Simulation summary

clean m-HfO₂(1̄11), F atom (bonded to Hf of the surface) of reacted CF2 (split into CF (on Hf and O) and F (on Hf)), 0.76 nm⁻² coverage; HSE06 ΔSCF on r2SCAN+rVV10 geometries (remark: its lab check passed, but had no case like this; other products may be lower); core-level F 1s binding energy (from the vacuum level of the adsorbate-free surface, calibrated to one measured line): 688.86 eV
hexagonal WC [P6̄m2, No. 187], freestanding 1.28-nm-thick (0001)-oriented thin film, thickness 9 atomic layers, two W-terminated surfaces, plus an ordered top-side O adlayer, areal density 6.8 at./nm², T = 300 K, I ∥ [11̄00]; r²SCAN (remark: not checked against measurements); ballistic conductance per width (Fermi level shifted by -0.2 eV): 5.68 G₀/nm; ballistic conductance per width (Fermi level shifted by -0.1 eV): 5.59 G₀/nm; ballistic conductance per width (Fermi level shifted by +0.1 eV): 5.32 G₀/nm; ballistic conductance per width (Fermi level shifted by +0.2 eV): 4.89 G₀/nm
cubic CoSi [P2₁3, No. 198], I interstitial migration, in its equilibrium configuration I kicks out a host Si atom and occupies its site; r2SCAN+rVV10 + harmonic transition-state theory on rescaled r2SCAN geometries and vibrations (remark: not checked against measurements; the small cell strains the interstitial, raising its energy; the small cell strains the saddle, raising its energy; one saddle of the network is mostly a move of host atoms, with an assumed prefactor; most of the impurity would be trapped at vacancies, so a measured diffusivity would be lower); log10 of the diffusivity in m²/s (100 °C): -44.7; log10 of the diffusivity in m²/s (400 °C): -28.3; log10 of the diffusivity in m²/s (800 °C): -20.8; activation energy of diffusion (Arrhenius slope at 400 °C): 2.72 eV; log10 of the diffusion prefactor D0 in m²/s (400 °C): -8.0
AlN [P6₃mc, No. 186], ordered alloy formed by replacing 1 out of every 8 Al atoms with C, wurtzite structure, neutral Al₇CN₈ supercell, space group Cm; r²SCAN (remark: good to about 1 Å³); volume change per C atom (from the pure host): -5.5 Å³
Se-substitutional Zr in freestanding ML 2H-WSe₂; HSE (remark: such sites, shapes and spins missed their lab check); net spin moment (charge -1): 1 μB; distance from the Zr atom to its nearest neighbour, W (charge -1): 2.71 Å; Bader charge of the Zr atom (charge -1): 1.23 e
ZrHfO₄ [Pc, No. 7], Sc(Hf)–V(O) pair, polar orthorhombic phase, Hf and Zr in alternate (001) planes, charge +2, spin 1/2, on the O site with 2 Hf and 1 Zr at a mean 2.11 Å, about C1 symmetry, nucleus: Zr with 7 O at 2.09 to 2.22 Å, 2.17 Å from the atom with the most spin; DD-PBE0 on HSE06 geometries (remark: the isotropic part lacks core polarization); axial ⁹¹Zr hyperfine coupling b (A∥ = a + 2b): 0.51 MHz
Pca2_1 HfO₂(111) ferroelectric capacitor with Pd(111) electrodes under short-circuit boundary conditions, 6 cation planes thick, fcc Pd strained to fit the film, abrupt single-domain model, polarization counted from cubic fluorite, at the interface that the polarization points away from; r2SCAN+rVV10 (remark: not checked against measurements); areal density of contacts from the film's O to the electrode's Pd: 6.7 per nm²; shortest length of contacts from the film's O to the electrode's Pd: 2.00 Å; mean length of contacts from the film's O to the electrode's Pd: 2.11 Å; areal density of contacts from the film's Hf to the electrode's Pd: 26.7 per nm²; shortest length of contacts from the film's Hf to the electrode's Pd: 3.01 Å; mean length of contacts from the film's Hf to the electrode's Pd: 3.42 Å
As-site-doped AlAs (F-43m) with 6.8×10²⁰ S atoms per cm³ (3.12% of that sublattice), neutral dopants on a regular lattice, r2SCAN cell of the dopant-free crystal, SOC off; HSE06 on r2SCAN geometries (remark: not checked against measurements); shift of the valence band edge on doping (aligned at the host's cores): -0.057 eV; spectral weight kept by the valence band edge: 97 %; share of the valence band edge on S: 0.9 %; shift of the conduction band edge on doping (aligned at the host's cores): -0.065 eV; spectral weight kept by the conduction band edge: 97 %; share of the conduction band edge on S: 3.2 %
H_i point defect near the interface of a-La₂O₃ on a-SiO₂, 2.8 Å from interface 1 in a-La₂O₃, coordinated by 1 La and 1 O in the +1 charge state and by 4 La in the -1 charge state; HISS (remark: one site in one model; not converged with the cell's size; its depth differs with its charge; the same calculation in HSE06 missed its lab check); transition level above valence band of amorphous La2O3 (+1/-1): 3.75 eV
amorphous In-Zn oxide (In:Zn = 2:1), O atom (bonded to 3 In and 1 Zn at 2.04 to 2.41 Å), defect-free, quenched sample 7; HSE06 on r2SCAN geometries (remark: such values missed their lab check; a learned potential made the glass; the sign means little, as η is near 1); quadrupole coupling C_Q of ¹⁷O: -3.42 MHz
the gas-phase protolysis B(CH3)2(NH2) + NH3 → B(CH3)(NH2)2 + CH4; PW6B95-D3(BJ)//ωB97X-D3(BJ); reaction enthalpy at 298 K: -92.8 kJ/mol
polar orthorhombic (Pca21) Hf0.5Zr0.5O2 with Al on 6.25% of the cation sites and Ta on 6.25% of the cation sites, (001) film at -2% biaxial strain, one quasi-random Hf14Zr14Al2Ta2O64 cell, uniform polarization reversal with the polar and spacer layers swapping roles; r2SCAN+rVV10; volume per cation site (at the transition state): 32.15 Å³; theoretical band gap (at the transition state): 4.23 eV
the aqueous cleavage of the Hf-O bond of HfF3-OHf(OH)3 (a cluster model of HfO2) by H2O2 (keeping its O-O bond), 3 further explicit waters, etchant at 1 mol/L, an alternative to the lowest path found, a path on which the metal first binds the new group; ωB97M-V/C-PCM//B3LYP-D4 (remark: this method missed its lab check; the metal has fewer neighbors than in many solids, so may react far more easily than its film; the metal may hold too few waters; ωB97M-V's barriers on metals are below measured ones; forms with a further bridge, which can be much lower, were left out); Gibbs energy barrier at 25 °C (largest rise from the reactants or any minimum reached first): 64.4 kJ/mol
an Al vacancy near the interface of Si3N4 on the polar faces of Al0.25Ga0.75N, 3.9 Å into the Al0.25Ga0.75N from interface 2, the N face, (000-1), of Al0.25Ga0.75N against Si3N4, at a site bonded to 4 N; HISS (remark: one site in one model; a nearby site is lower; a lower state of another sort isn't counted; the defect moves or rebonds away from this site; not converged with the cell's size; the same calculation in HSE06 missed its lab check); effective correlation energy U (charge -2): 0.29 eV
CHCCHCCHO adsorbate on Rh(100); RPBE//rev-vdW-DF2 (remark: the same calculation in rev-vdW-DF2 missed its lab check); formation energy (against CH4(g), H2O(g) and H2(g)): 6.96 eV
In-Ga-Zn oxide (amorphous, 1:1:2 metal atomic ratio), Ga atom (bonded to 4 O; 3.35 Å from the defect) at an O vacancy (charge 0; the missing O was bonded to 2 In and 1 Ga; nearest metals Ga at 1.5 Å, In at 1.7 Å, In at 2.2 Å, Ga at 3.3 Å and Ga at 3.5 Å); LAK on r2SCAN geometries (remark: such values missed their lab check; a learned potential made the glass); quadrupole coupling C_Q of ⁷¹Ga: 23.9 MHz
Ru(0001) with hcp-site O at one-quarter-monolayer coverage in a (2×2) arrangement, band of the symmetric C-H stretch of CH3 bonded to Pt (3 modes per cell) at the reacting site after the step Pt(MeCp)Me3 → C9H15Pt* + H* (Pt(MeCp)Me3 dissociates at a C-H bond of the ring's methyl), lateral cell size 1.0 nm²; rev-vdW-DF2 (remark: such values missed their lab check in r2SCAN+rVV10; the product may have lower forms); harmonic wavenumber (intensity-weighted mean): 2937 cm-1
SiO₂-covered Si₃N₄, added O atom (bonded to 2 Si at 1.61 to 1.62 Å with an angle of 121°; 2.9 Å into the amorphous Si3N4 from the interface) at interstitial O (charge 0; 2.9 Å into the amorphous Si3N4 from the interface) in a stack; r2SCAN ΔSCF on HSE06 geometries (remark: atoms' shifts narrowly missed their lab check; one small model of the interface; atoms move off their sites; includes this model's interface dipole); core-level O 1s binding-energy shift (relative to the mean line inside the amorphous SiO2 without the defect): -0.65 eV
the reaction HI* → H* + I* on Si/Ti-terminated Ti5Si3(0001); r2SCAN+rVV10//rev-vdW-DF2 (remark: not checked against measurements; run without spin, with rev-vdW-DF2's change with spin added; the program warned about an electronic state); reaction energy (each species adsorbed separately): -3.68 eV
monoclinic ZrO2 [P21/c], N on O's site, on the O site with 3 Zr neighbours at a mean 2.09 Å, net spin 1 μB at charge 0 and 0 μB at charge -1, in a metastable form at charge -1; DD-r2SCAN (remark: one charge is never the lowest (negative U); the host also self-traps holes; such values missed their lab check); emission width at 0 K (hole capture at charge -1): 0.58 eV
MoO₂Cl₂ adsorbed on graphite(0001), associative (non-dissociative) adsorption at 0.77 nm⁻²; r2SCAN+rVV10; deformation energy of the surface: 0.00 eV; deformation energy of the adsorbate: 0.00 eV; interaction energy of the deformed adsorbate and surface: -0.44 eV; nonlocal dispersion term of the adsorption energy: -0.32 eV; zero-point energy change on adsorption: 0.01 eV; highest harmonic wavenumber of the adsorbate: 1024 cm-1
low-cristobalite SiO₂ (101) facet terminated by single silanols at 4.9/nm², C atom (in C12H31GaN3; bonded to 2 H, N and C; C-N 1.47 Å, C-C 1.52 Å; one of 4 alike) of reacted Ga(NEt2)3 (turned into C12H31GaN3 (with H from the slab, on O)), 0.61 nm⁻² coverage; HSE06 ΔSCF on r2SCAN+rVV10 geometries (remark: its lab check passed, but had no case like this; other products may be lower); core-level C 1s binding energy (from the vacuum level of the adsorbate-free surface, calibrated to one measured line): 291.10 eV
TiN [Fm-3m], cleavage through a sheet of Ir on Ti sites in the (100) plane, 2.79 Ir per nm² or 1 per 4 primitive cells of the plane, neutral cell, cut between atomic planes 2.12 Å apart, with Ti and N outermost on both sides; RPBE on rescaled r2SCAN geometries (remark: not checked against measurements; may be of another magnetic state; may depend on the slab's thickness); change in the relaxed work of separation per Ir atom (its segregation energy from the crystal to the new surface, negative if it embrittles): -1.22 eV; relative change in the relaxed work of separation (from the pure crystal's): -26.2 %; relaxed work of separation (both faces together): 1.508 J/m²
gaseous SnF4(AsH3), name: (arsine)tetrafluorotin; G0W0@ωB97X-D3(BJ)//ωB97X-D3(BJ) (remark: not checked against measurements); binding energy of occupied level 2 (counted from the highest, with levels of like energy grouped): 14.4 eV; binding energy of occupied level 3 (counted from the highest, with levels of like energy grouped): 14.8 eV; binding energy of occupied level 4 (counted from the highest, with levels of like energy grouped): 15.4 eV; binding energy of occupied level 5 (counted from the highest, with levels of like energy grouped): 16.1 eV; binding energy of occupied level 6 (counted from the highest, with levels of like energy grouped): 16.1 eV; binding energy of occupied level 7 (counted from the highest, with levels of like energy grouped): 18.6 eV